Crystal; Symmetry; Theory; Compression modulus [GPa]
monoclinic Cd6Te3S2Se; Cm, monoclinic; Stillinger-Weber (force field); 49